Within DFT (r2SCAN), AuCo4Cu5Ca2Ge4O24 in P2/m, No. 10 is found to have a net spin moment of 0.05 Bohr magnetons per atom. Within r2SCAN+rVV10, WPtSe3 in P-1, No. 2 is found to have a density ρ of 9.44 g/cm³, a signed distance to the hull of all other phases (positive above) of 106 meV per atom, an atomization energy per atom of 4.94 eV per atom and a Fermi-level density of states of 0.03 per eV per atom.